Simulation summary

formula, symmetry, system, theory, quadrupole coupling eQVzz/h of ⁷⁵As [MHz], net spin on the atom (in its Voronoi cell) [electrons]
zincblende GaAs, "F-43m, no. 216", "boron-for-gallium substitution neighboring a gallium vacancy, charge -2, spin 1/2, about Cs symmetry, nucleus: As with 3 Ga at 2.42 to 2.45 Å, 3.78 Å from the atom with the most spin, mean of 2 alike", PBEsol on HSE06 geometries, -41.3, 0.048